Simulation summary

Mg2SnSiAs4 (I-4), +2% biaxial strain in the (100) plane by PET-MAD-S 1.6 (machine-learned potential) → total energy per atom referenced to zero strain 4.680 meV atom⁻¹, average in-plane normal stress (+ tensile, − compressive) 1.426 GPa
monoclinic Sr2TeSeV4O16 (C2/m), +1% [100] uniaxial strain by DFT (r2SCAN) → total energy per atom referenced to zero strain 0.121 meV atom⁻¹, σ_uniaxial (tensile > 0) 0.542 GPa
rhombohedral Ta2W4Mo (R-3m), -2.4% [0001] uniaxial strain by EAM (force field) → total energy per atom referenced to zero strain 10.40 meV atom⁻¹, σ_uniaxial (tensile > 0) -8.751 GPa
tetragonal Fe5CoNi2 (I4/mmm), biaxially strained by +2% in the (001) plane by MEAM (force field) → total energy per atom referenced to zero strain 4.223 meV atom⁻¹, average in-plane normal stress (+ tensile, − compressive) 2.486 GPa
TiS2 (titanium disulfide), two-dimensional crystal, biaxial in-plane strain ε = +1% by SevenNet-l3i5 (machine-learned potential) → total energy per atom referenced to zero strain 1.856 meV atom⁻¹, average in-plane stress σ_2D (+ tensile, − compressive) 0.864 N/m
tetragonal Ba2Au4Zn3Ga (P-4m2), +4.5% (001) biaxial strain, out-of-plane dimension fixed by DFT (r2SCAN) (remark: doubtful) → total energy per atom referenced to zero strain 34.64 meV atom⁻¹
2H-germanium, +1.5% shear deformation between [0001] and [1-100] by MACE-MPA-0 (machine-learned potential) → total energy per atom referenced to zero strain 0.688 meV atom⁻¹, shearing stress (τ) 0.621 GPa
monoclinic MoAu4 (C2/m), biaxially strained by -1% in the (010) plane by EAM (force field) → total energy per atom referenced to zero strain 0.944 meV atom⁻¹, average in-plane normal stress (+ tensile, − compressive) -0.890 GPa
monoclinic ZnCdHg3S2Te3 (Pm), biaxially strained by +0.5% in the (001) plane by MACE-MPA-0 (machine-learned potential) → total energy per atom referenced to zero strain 0.369 meV atom⁻¹, average in-plane normal stress (+ tensile, − compressive) 0.375 GPa
rhombohedral Al4ZrTi2O12 (R-3), -1.5% [11-20] uniaxial strain by rigid-ion Morse (force field) → total energy per atom referenced to zero strain 2.160 meV atom⁻¹, σ_uniaxial (tensile > 0) -4.746 GPa
HgCdSeTe (P3m1), +2.4% uniaxial strain along [1-100] by PET-MAD-S 1.6 (machine-learned potential) → total energy per atom referenced to zero strain 1.806 meV atom⁻¹, σ_uniaxial (tensile > 0) 0.832 GPa
orthorhombic Mg2PtPd3 (Cmmm), +2.25% (001) biaxial strain, out-of-plane dimension fixed by PET-OMat-S (machine-learned potential) → total energy per atom referenced to zero strain 12.26 meV atom⁻¹, average in-plane normal stress (+ tensile, − compressive) 5.212 GPa
Y3ScO6 (R3), -1.6% uniaxial strain along [0001] by DFT (r2SCAN) → total energy per atom referenced to zero strain 1.623 meV atom⁻¹, σ_uniaxial (tensile > 0) -2.358 GPa
HgMg4Se2Te3 (R3m), -1.6% uniaxial strain along [11-20] by MACE-MPA-0+D3(BJ) (machine-learned potential) → total energy per atom referenced to zero strain 0.973 meV atom⁻¹, σ_uniaxial (tensile > 0) -0.639 GPa
tetragonal CsHI2 (I4/mcm), -1% [100] uniaxial strain by SevenNet-0 (machine-learned potential) → total energy per atom referenced to zero strain 0.261 meV atom⁻¹, σ_uniaxial (tensile > 0) -0.177 GPa
orthorhombic Sc2Ni2Ge3 (Cmcm), biaxially strained by -0.5% in the (001) plane by PET-OMat-S (machine-learned potential) → total energy per atom referenced to zero strain 0.508 meV atom⁻¹, average in-plane normal stress (+ tensile, − compressive) -1.024 GPa
Ga3Al4P6As (R3m), +3.6% biaxial strain in the (0001) plane, other dimensions held by DFT (r2SCAN) → total energy per atom referenced to zero strain 33.72 meV atom⁻¹, average in-plane normal stress (+ tensile, − compressive) 6.755 GPa
tetragonal Be2Cd3SSe4 (I-4m2), biaxially strained by -3% in the (001) plane by DFT-PBEsol → total energy per atom referenced to zero strain 9.739 meV atom⁻¹, average in-plane normal stress (+ tensile, − compressive) -2.285 GPa
tetragonal Ti4FeAu3 (P4/mmm), biaxially strained by -0.75% in the (110) plane by SevenNet-0 (machine-learned potential) → total energy per atom referenced to zero strain 0.731 meV atom⁻¹, average in-plane normal stress (+ tensile, − compressive) -0.973 GPa
trigonal InGa7Se7S (P3m1), biaxially strained by +3% in the (0001) plane by PET-OMAD-S+D3(BJ) (machine-learned potential) → total energy per atom referenced to zero strain 13.71 meV atom⁻¹, average in-plane normal stress (+ tensile, − compressive) 3.007 GPa
trigonal In3N2Sb (P31m), under uniaxial strain of +2% in the [0001] direction, other dimensions fixed by PET-OMAD-S (machine-learned potential) → total energy per atom referenced to zero strain 4.016 meV atom⁻¹, σ_uniaxial (tensile > 0) 2.944 GPa
orthorhombic In3Ga5Sb5As3 (Pmm2), biaxially strained by +0.5% in the (100) plane by vdW-DF2 → total energy per atom referenced to zero strain 0.338 meV atom⁻¹, average in-plane normal stress (+ tensile, − compressive) 0.371 GPa
orthorhombic InGa4P3Sb2 (Imm2), -0.8% [001] uniaxial strain by N12 → total energy per atom referenced to zero strain 0.400 meV atom⁻¹, σ_uniaxial (tensile > 0) -0.591 GPa
cubic Co2NiAl (Fm-3m), -0.8% [111] uniaxial strain by MEAM (force field) → total energy per atom referenced to zero strain 0.862 meV atom⁻¹, σ_uniaxial (tensile > 0) -3.128 GPa